At the the Bethe-Salpeter equation (on r2SCAN's bands) level, orthorhombic YAlO3 shows a BSE binding energy of the lowest singlet exciton of 0.698 eV, a first bright exciton energy above S_1 of 75 meV, an E(first non-dark singlet) − E(S_1) of 75 meV, a total oscillator strength density of the lowest-lying bright exciton of 0.39 per nm³, a first bright exciton's oscillator strength in its most strongly absorbed polarisation of 1.2 per nm³ and a ΔE_ST of 75.1 meV.